Computed values

e + MnH(CO)₃ → CO + MnH(CO)₂+ + 2e (dissociative ionization, gas phase)
functional: CCSD(T)//ωB97X-D3(BJ)
remark: not checked against measurements; a large triples correction; a ground state's spin is unsure; spin-contaminated
thermochemical threshold energy at 0 K: 7.50 eV